formula & symmetry & system & theory & result \\
\hline
thallous oxide & R-3m & two-dimensional (2D) nanosheet, 1L nanosheet & rev-vdW-DF2 & electron effective mass 0.11 m_0 \\
half-Heusler AuMgSn & - & - & r²SCAN+rVV10 & DOS within ~0.4 eV of E$_{F}$ 0.310 states/eV per atom \\
MoO$_{9}$Re$_{2}$ & Cmmm & $\mathrm{P_{O}}$ defect (site 3 of 4), substituted fraction x = 1/18 & PBE & DOS within ~0.4 eV of E$_{F}$ 0.364 states/eV per atom \\
La2MgIn9 & P-3m1 & - & BLYP & DOS within ~0.4 eV of E$_{F}$ 0.520 states/eV per atom \\